{"formula": "an O vacancy with added H and OH near the interface of nitrided SiO2 on the polar faces of 4H-SiC", "case": "0.9 Å into the amorphous SiO2 from interface 1, the Si face, (0001), of 4H-SiC against nitrided SiO2", "xc": "TASK", "remark": "one site in one model; one charge is only metastable; a lower structure may be missing; its rebonding leaves an atom further out short of a bond; the defect moves or rebonds away from this site; the same calculation in HSE06 missed its lab check", "E_t − E_v (+1/0), 4H-SiC [eV]": -0.77}